Simulation summary

RbSbO₂ [C2/c, #15] / r2SCAN / G-modulus: 15 GPa / Young modulus: 39 GPa
Li3SbS4 [Pmn21] / r²SCAN+rVV10 / G-modulus: 14 GPa / Young modulus: 36 GPa
Cs₂Ru₈Ir₄Al₇Ge₃Si₂ [I4/mmm, #139] / r²SCAN+rVV10 / G-modulus: 52 GPa / Young modulus: 125 GPa
Co₉Ga₈Sb₂ [P1̄, #2] / r2SCAN / G-modulus: 71 GPa / Young modulus: 186 GPa
Sc4Ge7Cl [Cmcm] / PBEsol / G-modulus: 55 GPa / Young modulus: 136 GPa
NbGaSb [P4/nmm] / r²SCAN+rVV10 / G-modulus: 87 GPa / Young modulus: 213 GPa
Re₂AlGe [P4mm, #99] / r2SCAN / G-modulus: 159 GPa / Young modulus: 393 GPa
RuIr₂O₆ [P4₂/mnm, #136] / r2SCAN / G-modulus: 109 GPa / Young modulus: 290 GPa